Task: estimate the PET-OMat-S (machine-learned potential) result for Ta3W6Nb2Mo [Immm].
Answer: bulk modulus 242 GPa

Task: estimate the PBEsol result for tetragonal Ag1 Nb2 Ru1 [#123].
Answer: bulk modulus 213 GPa

Task: estimate the PBEsol result for tetragonal Bi1 Ga2 Ir4 Nb4 Sb1 [#82].
Answer: bulk modulus 186 GPa

Task: estimate the PBEsol result for monoclinic Be3 Hg2 Mg1 S6 [#8].
Answer: bulk modulus 74 GPa

Task: estimate the PBEsol result for In [I4/mmm].
Answer: bulk modulus 45 GPa
Experiment gives it a bulk modulus of 41.6 GPa (tetragonal, single crystal, 298 K, Reuss value from single-crystal elastic constants).

Task: estimate the PBEsol result for cubic Cd1 Ga4 O8 Zn1 [#216].
Answer: bulk modulus 178 GPa

Task: estimate the rVV10 result for trigonal Hf1 S2 Sn1 Te2 [#164].
Answer: bulk modulus 34 GPa

Q: What does PBEsol give for monoclinic Bi1 La1 O6 Ra2 [#12]?
A: The bulk modulus is 114 GPa.

Q: What does r2SCAN give for GeSiS4 [I-4]?
A: The bulk modulus is 27 GPa.

Q: What does HSE06 give for rhombohedral Ba1 O8 Se2 Sr1 [#148]?
A: The bulk modulus is 40 GPa.

Q: What does rVV10 give for WPtS3Se [P3m1]?
A: The bulk modulus is 50 GPa.

Q: What does MACE-MPA-0 (machine-learned potential) give for monoclinic Cu3 O6 Sc1 Y2 [#12]?
A: The bulk modulus is 118 GPa.

Q: What does PBEsol give for CaAgZnAl2 [Imm2]?
A: The bulk modulus is 65 GPa.

Task: estimate the EAM (force field) result for tetragonal Ag1 Cu2 Ni1 [#99].
Answer: bulk modulus 113 GPa

Q: What does PBEsol give for Cd2HgBeS4 [Pmm2]?
A: The bulk modulus is 66 GPa.

Task: estimate the r2SCAN result for monoclinic Gd1 O1 Si1 [#12].
Answer: bulk modulus 109 GPa